Si diffusion along the Σ3 (110) twist grain boundary in bcc Mo; PBEsol (remark: the same calculation in r2SCAN missed its lab check); Em of the substitutional Si–Mo vacancy pair along [1-12]: 1.31 eV; Em of the substitutional Si–Mo vacancy pair along [1-1-1]: 1.31 eV; migration activation energy Em of interstitial(cy) Si parallel to [1-12]: 1.29 eV; migration activation energy Em of interstitial(cy) Si parallel to [1-1-1]: 1.73 eV